DFT results

crystal & symmetry & system & theory & result & experiment \\
\hline
Pd$_{7}$Zn & I4/mmm & - & HSE06 hybrid DFT & density of states within about 0.2 eV of the Fermi level 0.844 states/eV per atom & - \\
ordered In$_{0.5}$Al$_{0.5}$P & Pmm2 & - & DD-RSH-CAM & calculated band gap 2.19 eV & In0.5Al0.5P (alloy, F-43m): smallest direct gap = 2.61 eV (film, 6e+17 carriers per cm³, p-type cladding layer in laser structure, photoreflectance) \\
KGaBr$_{3}$ & C2/m & - & r2SCAN meta-GGA & volume 35.3 Å³/atom & - \\
YCuOSe & P4/nmm & 5 GPa & DD-PBE0 & calculated band gap 2.56 eV & YCuOSe (P4/nmm) at ambient pressure: optical gap = 2.58 eV (polycrystal, bulk sample) \\
Sr$_{3}$Sc$_{2}$O$_{5}$Te & P4/mmm & - & r2SCAN+D3(BJ)-ATM & volume 17.1 Å³/atom & - \\
ordered LiBa$_{0.5}$Ca$_{0.5}$As & P$\bar{3}$m1 & - & MACE-MPA-0 (machine-learned potential) & energy of formation -1.02 eV/atom & - \\
strontium orthogermanate & I4/mmm & (001) plane strained biaxially by +2% & r2SCAN meta-GGA & static permittivity 21.2 & - \\
NaBiSeTe & R3m & - & mBEEF & volume 29.7 Å³/atom & - \\